Formula & Space group & Case & Functional & Remark & Result \\
\hline
Ca2IrGaN & P4/mmm & - & DFT-LDA & - & mean density of states in a window of roughly ±0.2 eV centred on EF 0.492 states/eV per atom \\
SrYAu2Ga2 & P-3m1 & - & GGA-PBEsol & - & lattice parameter a 4.560 Å; cell parameter along the c axis 7.407 Å; mass density 8.838 g/cc; average nearest-neighbor distance ⟨dNN⟩ 2.831 Å \\
4Hb-tantalum disulfide & - & +0.5% biaxial strain in the (0001) plane & r2SCAN+D3(BJ) & - & perpendicular strain ε⊥ along the (0001) normal -0.210 % \\
La2Au3Sb & Pmm2 & - & HSE06 hybrid DFT & doubtful: it includes the strain energy of another functional's geometry & formation energy per atom -0.9 eV atom⁻¹ \\